| Formula | System | Method | Remark | log10 of an upper bound on the fraction of collisions that lead to reaction at 100 °C in the high-pressure limit | log10 of an upper bound on the fraction of collisions that lead to reaction at 200 °C in the high-pressure limit |
|---|---|---|---|---|---|
| gas-phase protolysis Rh(Me-amd)(CO)2 + HI → RhI(CO)2 + HMe-amd | HMe-amd: N,N'-dimethylacetamidine, Me-amd: N,N'-dimethylacetamidinate | collision-limit rate theory on ωB97M-V//ωB97X-D3(BJ) | this method missed its lab check on rates; no saddle was found, and the real rate may be far lower; the pair may be trapped as a complex | -0.3 | -0.1 |